Computed values

monoclinic hafnium oxide, Cu interstitial (Cu(i)), net spin 0 μB at charge +1 and 1 μB at charge 0 / HISS (remark: one charge is never the lowest (negative U); this method missed its lab check) / transition level above valence band (+1/0): 5.77 eV / transition level below conduction band (+1/0): 0.80 eV
bond scission of adsorbed CFO that gives CF* and O* on iridium (211) / harmonic transition-state theory on r²SCAN+rVV10//rev-vdW-DF2 (remark: the same calculation in rev-vdW-DF2 missed its lab check on barriers) / log10 of the forward rate constant in s⁻¹ (200 °C): -3.6 / log10 of the forward rate constant in s⁻¹ (300 °C): -0.8 / log10 of the forward rate constant in s⁻¹ (400 °C): 1.1 / log10 of the backward rate constant in s⁻¹ (300 °C, per site at unit coverages): -1.5
monoclinic (P21/c) ZrO2 with Bi on 18.8% of the cation sites and compensating vacancies on 4.69% of the O sites, stress-free, one quasi-random Zr26Bi6O61 cell / hybrid DFT (HSE06) / mean static permittivity (at fixed strain): 22.0 / lowest principal static permittivity (at fixed strain): 19.4 / middle principal static permittivity (at fixed strain): 23.1 / highest principal static permittivity (at fixed strain): 23.4
gas-phase dissociative electron attachment e⁻ + TiCl(OEt) → TiCl⁻ + OEt / r²SCAN-D4//ωB97X-D3(BJ) (remark: not checked against measurements; a structure keeps a stray imaginary mode) / thermochemical threshold energy at 0 K: 3.78 eV
hexagonal CuBaAs (No. 194), r2SCAN structure / r²SCAN + Boltzmann transport with a constant mean free path (remark: this method missed its lab check; without dispersion, so weakly bound layers or chains may lie too far apart; its Fermi surface is small, so slight doping could change this greatly; it has a gap, or nearly one, in some functional, so may be no metal; the mean Hall coefficient's sign depends on the scattering that is assumed; the bands' parts of the mean Hall coefficient nearly cancel, so unequal scattering could change even its sign; so anisotropic that a polycrystal's value can lie far from the mean) / ordinary weak-field Hall coefficient at 295 K (negative if electron-like) (field along a): -144 ×10⁻¹⁰ m³/C / ordinary weak-field Hall coefficient at 295 K (negative if electron-like) (field along c): 111 ×10⁻¹⁰ m³/C / ordinary weak-field Hall coefficient at 295 K (negative if electron-like) (averaged over directions): -59.1 ×10⁻¹⁰ m³/C
bond-breaking step (CH3)3CN* → CH3C(CH2)(CH3)N* + H* on chlorine-precovered molybdenum (110), 7.1 Cl nm⁻², 1.12 nm² cell / optB88-vdW//rev-vdW-DF2 (remark: the same calculation in rev-vdW-DF2 missed its lab check on clean surfaces' barriers; the layer rearranges into a higher form than its reference, and a lower one may exist) / activation barrier from the adsorbed reactant: 1.10 eV / reverse activation barrier from the separately adsorbed products: 0.48 eV / energy of the transition state less that on the clean surface, both relative to the gas: 1.44 eV
cubic nickel monoaluminide (No. 221), aluminum atoms randomly occupying nickel lattice sites, 6.1 per 100 lattice sites, or 12% of the Ni sites / DFT (PBEsol) / density: 5.58 g/cm³ / volume change from the perfect crystal with as many sites (uncertain by 0.5 points or more): 4.2 %
amorphous Si3N4 film surface with NH2 and NH site densities of 4.3 and 4.3 nm⁻², respectively, HfCl4 adsorbed on a full inhibitor layer of butanal (bound by butanal → C4H8O*; 0.9 per nm²), 1.16 nm² cell, gas at 10 Pa / transition-state theory on HSE06-D3(BJ)//r²SCAN+rVV10 (remark: not checked against measurements; one patch of a glass that a learned potential made; the slab has a lower form; with estimated vibrations) / log10 of the equilibrium fractional coverage by the intact molecule, ignoring reactions (250 °C): 0.0